According to DFT (PBEsol), a neutral K_i center in K3Ag3Sb2 (space group R-3m) (32 atoms per supercell, pure elements as reference) has an E_form of 0.93 eV.
According to r2SCAN+SOC, a neutral V_As center (site 1 of 4) in Zr3TiAs4 (space group P3m1) (32 atoms per supercell, pure elements as reference) (remark: doubtful: it includes the strain energy of another functional's geometry) has an E_form of 3.76 eV.
At the hybrid DFT (HSE06) level, a neutral Ni_Al center (12-fold site) in TiNiAl2 (space group P3m1) (36 atoms per supercell, pure elements as reference) (remark: doubtful: it includes the strain energy of another functional's geometry) shows an E_form of -0.73 eV.
At the vdW-DF level, a neutral Ga_Sc center (site 2 of 2) in Sc3Ga3Al2N8 (space group P-4) (32 atoms per supercell, pure elements as reference) (remark: doubtful: it includes the strain energy of another functional's geometry) shows an E_form of 2.33 eV.
At the DFT (PBEsol) level, a neutral V_Te center (3-fold site) in Rb2Te5 (space group C2/m) (28-atom supercell, Rb-rich conditions) shows an E_form of -0.18 eV.
At the hybrid DFT (HSE06) level, a neutral Al-on-Cu antisite (next to 4 Al, 2 Cu and 2 V) in VCu5Al2 (space group Pmmm) (32-atom cell, from the pure elements) (remark: doubtful: it includes the strain energy of another functional's geometry) shows an E_form of 0.30 eV.
According to hybrid DFT (HSE06), a neutral V_F center (site 1 of 2) in Ba2GeTe2F2 (space group P-4m2) (28 atoms per supercell, pure elements as reference) (remark: doubtful: it includes the strain energy of another functional's geometry) has an E_form of 6.31 eV.
According to DFT (PBEsol), a neutral B_i center in NbMo7 (space group R-3m) (32-atom supercell, Nb-rich conditions) has an E_form of 1.67 eV.
According to DFT (r2SCAN), a neutral W vacancy (next to 2 Mo and 6 Ta) in Ta5W6Mo (space group Immm) (24-atom cell, from the pure elements) has an E_form of 3.60 eV.
At the r2SCAN+D3(BJ)-ATM level, a neutral V_Zn center (8-fold site) in La3Ag5Zn6 (space group C2/m) (28 atoms per supercell, pure elements as reference) (remark: doubtful: it includes the strain energy of another functional's geometry) shows an E_form of 1.22 eV.
According to optPBE-vdW, a neutral Y vacancy in YPd7 (space group Fm-3m) (32-atom cell, Pd-rich) (remark: doubtful: it includes the strain energy of another functional's geometry) has an E_form of 0.49 eV.
According to DFT (r2SCAN), a neutral Nb_Ta center (site 2 of 2) in Ta2Nb3VC3 (space group P3m1) (36 atoms per supercell, pure elements as reference) has an E_form of 0.18 eV.
According to r2SCAN+D3(BJ), a neutral V_Ca center in Ca2Cu3ZnGe4 (space group P-4m2) (30 atoms per supercell, pure elements as reference) has an E_form of 3.90 eV.
According to PET-OMat-S (machine-learned potential), a neutral Cr vacancy in Nb2Cr3Si (space group R-3m) (24-atom cell, from the pure elements) has an E_form of 2.74 eV.
According to vdW-DF2, a neutral V_Zr center (14-fold site) in Zr6RhAs2 (space group P31m) (27 atoms per supercell, pure elements as reference) (remark: doubtful: it includes the strain energy of another functional's geometry) has an E_form of 1.04 eV.
According to PET-MAD-S 1.6 (machine-learned potential), a neutral Te vacancy (next to 4 Hg) in CdHg3Te4 (space group P-4m2) (32-atom cell, from the pure elements) has an E_form of 1.98 eV.